First-principles data

LaCuO3 (R-3c) by anisotropic Eliashberg theory in r²SCAN → anisotropic Eliashberg Tc (r2SCAN) 0.6 K